Simulation summary

Crystal, Symmetry, Method, Result
MoSi7C8, No. 160, r2SCAN+rVV10, density of states N(E) averaged over approximately EF ± 0.4 eV 0.131 states/eV per atom
Ni4GeSi3, No. 146, PBEsol, lattice parameter along the a axis 6.363 Å; cell length c 7.899 Å; theoretical density 7.044 g/cc; mean nearest-neighbour (NN) spacing 2.361 Å; shortest center-to-vertex distance in the Si coordination polyhedron 2.342 Å; longest Si bond length in the first coordination shell 2.825 Å
CsTi2CP, No. 99, PET-OMAD-S (machine-learned potential), second-order elastic constant C11 96.89 GPa; second-order elastic constant C12 63.97 GPa; second-order elastic constant C13 18.29 GPa; second-order elastic constant C33 67.08 GPa; second-order elastic constant C44 -1.17 GPa
Rb4RhAuC4, No. 164, PBE, cell volume per atom 27.8 Å3/atom